DFT results

At the r2SCAN+rVV10 level, the 6-cation-layer unsupported (001) slab of anatase TiO2 (space group I41/amd) (2×2 cell, with 6 HF taken up on each face per 57 Å² cell) (remark: not checked against measurements) shows a tensile surface stress along the 7.55 Å in-plane lattice vector (compression negative) of 1.01 N/m, a surface stress σs perpendicular to the 7.55 Å cell vector (negative if compressive) of -2.28 N/m and a surface shear stress magnitude along the 7.55 Å cell vector of 0.00 N/m.